| crystal | space group | system | functional | remark | result |
|---|---|---|---|---|---|
| octahedral-to-trigonal-bipyramidal conversion of singlet [SnCl2(OH)3(H2O)]⁻ into singlet [SnCl2(OH)3]⁻ in water | - | atom balance closed with H2O(liq) | r2SCAN-D4/SMD//B3LYP-D4 with no outer waters | not checked against measurements | standard Gibbs energy difference (products − reactants) at 25 °C 1.5 kJ mol⁻¹ |
| In2O3 (amorphous) | - | In atom (bonded to 6 O; 3.78 Å from the defect) at an O vacancy holding two H (charge 0; as two H on metals; the missing O was bonded to 4 In; nearest metals In at 2.1 Å, In at 2.4 Å, In at 2.7 Å, In at 2.8 Å and In at 3.5 Å) | r²SCAN | not checked against measurements; a learned potential made the glass; includes a lasting rearrangement of the glass; with the core hole its sign may differ | initial-state In 1s binding energy relative to the average for indium in the defect-free film -0.12 eV; In 1s binding energy shift in the initial-state approximation, relative to the same atom without the defect 0.03 eV |
| HCl-adsorbed anatase TiO2(101) (5.2 HCl/nm², initially bare) | - | in-plane supercell area: 1.16 nm2 | HSE06//r2SCAN+rVV10 | - | vacuum potential energy step change from the unmodified surface, relative to the deep-slab potential 0.89 eV |
| Si adatom on the Si-terminated (021) surface of C49 TiSi2 | - | unreconstructed surface | r²SCAN | not checked against measurements; a lower path may exist; another, rearranged cut of this plane is lower; this ideal face wouldn't be stable in equilibrium | Vineyard hopping prefactor ν across [100] 4.1 THz; imaginary frequency at the top of the migration barrier across [100], given as a positive number 2.7 THz |
| the aqueous cleavage of the Ge-Ge bond of Ge(GeH3)(OH)2-GeH3 (a cluster model of germanium) by acid hydrolysis with H3O⁺ | - | 3 further explicit waters, etchant at 1 mol/L, direct path with no adduct | ωB97M-V/C-PCM//B3LYP-D4 | this method missed its lab check; the change with temperature is unreliable; probably too high, as the hydronium must stay beside the bond; ωB97M-V's barriers for Ge and SiGe are far above those from measured etch rates | log₁₀(k_TST/s⁻¹) per bond (80 °C, [etchant] = 1 M) -16.6; log₁₀(k_TST/s⁻¹) per bond (160 °C, [etchant] = 1 M) -13.1 |
| orthorhombic RuNbB | Pmma | r2SCAN-optimized geometry with lattice parameters b < c < a | HSE06 + Boltzmann transport with a constant mean free path | not checked against measurements | orbital magnetoresistance with the field perpendicular to the current (three-axis average, field × mean free path = 100 T nm) 1.6 %; orbital magnetoresistance with the field perpendicular to the current (three-axis average, field × mean free path = 1000 T nm) 47 %; orbital Δρ/ρ (B ∥ I, three-axis average, Bℓ = 100 T nm) 0.68 %; orbital Δρ/ρ (B ∥ I, three-axis average, Bℓ = 1000 T nm) 11 % |
| baddeleyite-type hafnium oxide | - | oxygen–titanium complex (O_i–Ti_Hf), most stable geometry for each charge state | DD-r2SCAN | not checked against measurements | trap level Et − Ev (2-/0) 2.77 eV; shift per unit pressure of the (0/-2) defect level measured from the valence band edge, ET − EV 4 meV/GPa; linear pressure coefficient of E_CBM − ε(0/-2) 4 meV/GPa |
| tetragonal Ag2BaAs2 | I4/mmm | structure optimized with r2SCAN | PBEsol + Boltzmann transport with a constant relaxation time | the same calculation in r2SCAN missed its lab check on Hall coefficients for a constant mean free path; the mean Hall coefficient's sign depends on the scattering that is assumed | ordinary RH (B ∥ a, B → 0, 295 K) 10.9 ×10⁻¹⁰ m³/C; RH (ordinary, B → 0, B ∥ c, T = 295 K, negative if electron-like) 5.14 ×10⁻¹⁰ m³/C; direction-averaged ordinary low-field Hall coefficient RH at 295 K (negative for electrons) 9.01 ×10⁻¹⁰ m³/C |
| HCOOH/Mo(321) | - | - | optB88-vdW//rev-vdW-DF2 | the same calculation in rev-vdW-DF2 missed its lab check | energy of adsorption (negative = exothermic) -1.76 eV; formation energy w.r.t. H2O(g) + CH4(g) + H2(g) 0.14 eV |
| W_3 on O-terminated TiN(111), O filling every site of the next N layer | - | unreacted with the surface | GGA-PBEsol | the same calculation in r2SCAN+rVV10 missed its lab check; rests on an intact structure that is metastable against reacting with the surface; an idealized termination | energy of the heaped or upright form less the flat-lying form -0.32 eV |
| single Cu adatom on Cu(110) under 3% biaxial tensile strain | - | - | RPBE | the same calculation in r2SCAN+rVV10 missed its lab check on metal adatoms | adatom adsorption energy, E_ads = E(slab+atom) − E(slab) − E(atom) -2.806 eV |
| bare amorphous InGaZnO4 | - | surface O atom (bonded to Ga and 2 Zn; 2.6 Å below the adsorbate-free surface's top heavy atom) beside intact adsorbed Ru(EtCp)2, coverage 0.86 per nm² | HSE06 ΔSCF on r2SCAN+rVV10 geometries | its lab check passed, but had no case like this; one small patch, and a learned potential made the glass; a bond of the surface opens | O 1s binding energy (referenced to the vacuum level of the adsorbate-free surface, calibrated to one measured line) 535.64 eV; ΔEB(O 1s) relative to the substrate line -0.41 eV |
| gas-phase reaction Fe(CO)4(PMe3) → Fe(CO)4 + PMe3 | - | - | PBE0-D3(BJ) | - | length of the Fe-P bond to the dissociating ligand before dissociation 2.209 Å; total Wiberg-Mayer bond order to the dissociating ligand 0.49; compliance-based force constant of the bond that breaks 184 N/m; atoms-in-molecules (AIM) charge on the leaving ligand in the reactant 0.36 e; De to unrelaxed fragments 303 kJ mol⁻¹ |
| gas-phase reaction AsH2Cl → AsH2 + Cl | - | - | ωB97M-V//PBE0-D3(BJ) | - | BDE at 298 K 307.2 kJ mol⁻¹; Gibbs free energy of reaction at 298 K and 1 bar 271 kJ mol⁻¹; Gibbs free energy of reaction at 500 K and 1 bar 246 kJ mol⁻¹; Gibbs free energy of reaction at 700 K and 1 bar 221 kJ mol⁻¹ |
| a free-standing (11-20) film of 6 cation layers cut from α (corundum, R-3c) Al2O3 | - | indexed on a 4.8 × 4.8 × 13.0 Å cell, with 1 × (O replaced by 2 F) on each face per 36 Å² cell | LDA on r2SCAN+rVV10 geometries | not checked against measurements | γ_surf (mean of both faces, relative to the crystal and free HF and H2O at 0 K) 0.90 J/m^2; energy relative to the bulk α (corundum, R-3c) phase and free HF and H2O at 0 K 165.8 meV per cation; reaction energy ΔEr of the pristine film with HF, releasing H2O, per O replaced by 2 F (negative if favourable) -3.345 eV; absolute value of the vacuum-level discontinuity across the film 0.00 eV |
| a-SiO2 slab with 4.1 surface OH per nm² | - | H2O adsorbed on a full inhibitor layer of methanesulfonic acid (bound by MeSO3H + OH* → CH3SO3* + H2O; 3.4 per nm²), 1.45 nm² periodic slab model | optB88-vdW//r2SCAN+rVV10 | r2SCAN+rVV10 missed its lab check on layers' densities and losses; one patch of a glass that a learned potential made; the slab has a lower form | adsorption energy of the intact molecule, negative when bound -0.63 eV |
| otherwise clean Si0.75Ge0.25(001)-2×1, strained to the lattice of Si (−1.0%) | - | reaction H* + H* → H2(g) (recombinative desorption) at neighbouring atoms of two dimers in one row (Si-H and Ge-H), 2.36 nm² cell | transition-state theory on r2SCAN+rVV10 | this method missed its lab check on barriers; one random arrangement of the alloy | log10 of the rate coefficient for crossing the barrier, in s⁻¹, at 400 °C 1.5; log10 of the rate coefficient for crossing the barrier, in s⁻¹, at 600 °C 4.2; log10 of the rate coefficient for crossing the barrier, in s⁻¹, at 800 °C 5.9; log10 of the rate coefficient for crossing the barrier, in s⁻¹, at 1000 °C 7.1 |
| β-Si3N4(0001) with 6.0 NH2 and 6.0 NH per nm² | - | band of the rock of CH3 bonded to C (mixed with the C-C stretch of CH2 bonded to C and Si; C-C stretch of CH3 bonded to C; the lower in wavenumber of 2 such; one mode per cell) at the reacting site after the step N-H* + Si(nPr)Cl3 → N-Si(nPr)Cl2* + HCl, 1.5 nm² cell | GGA-PBEsol | such values missed their lab check in r2SCAN+rVV10; the product may have lower forms | wave number (harmonic) 889 cm⁻¹ |
| an isolated pair of neutral Rh and I atoms | - | lowest electronic state found, the interaction energy over the bare nuclei's repulsion | scalar-relativistic r2SCAN | not checked against measurements | screening function of the repulsive pair potential at 0.8 Å 0.0154; screening function of the repulsive pair potential at 0.9 Å 0.0109; screening function of the repulsive pair potential at 1 Å 0.00782; screening function of the repulsive pair potential at 1.1 Å 0.00554; screening function of the repulsive pair potential at 1.2 Å 0.00388; screening function of the repulsive pair potential at 1.3 Å 0.00269 |
| gas-phase reaction Li(Me-amd) + H2O → Li(OH) + HMe-amd | - | Me-amd: N,N'-dimethylacetamidinato | CCSD(T)//PBE0-D3(BJ) | not checked against measurements; the saddle lies below the separated products; the reactants first form a complex; the barrier from the reactants' complex may be much higher | one-step activation enthalpy at 298 K relative to the separated reactants -65.9 kJ mol⁻¹ |
| wurtzite CoO(0001) with 5.7 bridging OH per nm² (a model of native cobalt oxide) | - | reaction O-H* + Hf(NMe2)4 → O-Hf(NMe2)3* + HNMe2 (Hf(NMe2)4 = tetrakis(dimethylamido)hafnium) at a full inhibitor layer of acetylacetone (enol) (bound by Hacac + OH* → C5H7O2* + H2O; 2.8 per nm²), 1.40 nm² supercell, gas pressure 10 Pa | transition-state theory on rev-vdW-DF2//r2SCAN+rVV10 | not checked against measurements; from a constrained structure, not a true saddle; the true top may be higher; this method nearly closes the oxide's gap; with estimated vibrations | Arrhenius Ea of the reaction from the adsorbed state at 250 °C 1.57 eV; base-10 logarithm of the unimolecular rate constant from the adsorbed state in s⁻¹ at 250 °C -5.3; log10(k_−1/s⁻¹) for the reverse step at 250 °C 7.0; log10 of the reactive uptake coefficient at 250 °C -19.4 |
| an O vacancy near the interface of amorphous SiO2 on amorphous InGaZnO4 (model 2) | - | 5.3 Å into the amorphous SiO2 from interface 2, total charge 0, reaction: Si-Si + H2 → Si-H + H-Si | r²SCAN | one path at one site in one model; may include a change elsewhere in the stack; not checked against measurements | IS energy referenced to the separated reactants, neutral site and gas-phase H2 -0.04 eV; transition-state energy, ETS, with the bare neutral site and H2 in the gas phase as the energy zero 1.50 eV; final-state energy, EFS, with the bare neutral site and H2 in the gas phase as the energy zero -2.01 eV |
| gas-phase dissociative ionization e⁻ + TaCl(OMe) → TaCl⁺ + OCH3 + 2 e⁻ | - | - | r2SCAN-D4//ωB97X-D3(BJ) | not checked against measurements; a ground state's spin is unsure | reaction threshold energy from thermochemistry at 0 K 12.72 eV |
| a free-standing (110) film of 8 cation layers cut from polar orthorhombic (Pca21) ZrO2 | - | polar axis c, with 1 HF taken up on each face per 37 Å² cell | r2SCAN+rVV10 | not checked against measurements; sensitive to the arrangement of H; the k-mesh can miss a band edge | Eea relative to the bulk conduction-band edge (mean of both sides) 3.15 eV |
| H interstitial near the amorphous Al2O3/amorphous In3GaZn2O8 interface | - | z = 6.8 Å into a-In3GaZn2O8 (z = 0 at interface 2), nearest bonded atoms 1 O at q = +1, 1 In and 1 Zn at q = -1 | HSE | one site in one model; shallow levels aren't counted | thermodynamically stable charge state for all Fermi levels in the gap of amorphous In3GaZn2O8 1 e |
| an isolated pair of neutral Sr and Hf atoms | - | lowest electronic state found, spin-unrestricted | scalar-relativistic r2SCAN | - | net number of unpaired electrons at 0.35 Å 2; net number of unpaired electrons at 0.4 Å 2; net number of unpaired electrons at 0.45 Å 2; net number of unpaired electrons at 0.5 Å 2; net number of unpaired electrons at 0.6 Å 2; net number of unpaired electrons at 0.7 Å 2 |
| gas-phase reaction RuCp2 → Ru(cyclo[CCHCHCHCH])Cp + H | - | - | ωB97M(2)//PBE0-D3(BJ) | not checked against measurements | ΔHr(T = 298 K) 483.0 kJ mol⁻¹ |
| MgCu2 | Fd-3m | r2SCAN structure | LAK + Boltzmann transport with a constant mean free path | the same calculation in r2SCAN missed its lab check | ordinary RH at 295 K (low-field limit, negative if electron-like) -1.59 ×10⁻¹⁰ m³/C |
| amorphous mixed oxide of indium, gallium and zinc in the atomic proportions 2:2:1 | - | O atom (bonded to 1 Ga and 2 Zn at 1.83 to 1.91 Å), quenched sample no. 6, free of defects | HSE06 on r2SCAN geometries | such values missed their lab check; a learned potential made the glass | C_Q(¹⁷O) 5.23 MHz |
| Al0.5Ga0.5N(10-10) clean surface | - | reaction NH3(g) → NH2* + H* (dissociative adsorption; NH2 goes to the Ga atom and H to the N atom) at two bonded surface atoms (bare Ga and bare N), 1.27 nm² simulation cell | rev-vdW-DF2//r2SCAN+rVV10 | not checked against measurements; one random arrangement of the alloy; the adsorbed state is at another site | ΔE_ads before reaction (negative if bound) -1.84 eV |
| (2×1)-reconstructed Si(100) carrying one Br on every dimer atom | - | etch step (*Si)2(*SiBr)SiBr + Br2(g) → (*Si)(*SiBr)SiBr2 + *SiBr (Br2 breaking the Si-Si back bond), in-plane supercell area: 1.18 nm2 | HSE06-D3(BJ)//r2SCAN+rVV10 with a ωB97M-V cluster correction | not checked against measurements | adsorption energy of the reactant in the initial state, negative when bound -0.26 eV; reaction energy ΔEr from the isolated reactants to the product -0.29 eV |
| Co impurity at the Σ9 (221)[1-10] symmetric tilt grain boundary in face-centered cubic Rh | - | area per solute atom of 0.87 nm² | GGA-PBEsol | the same calculation in r2SCAN missed its lab check | segregation energy at the most stable site, relative to a substitutional site in bulk Rh (negative = favorable segregation) -0.17 eV |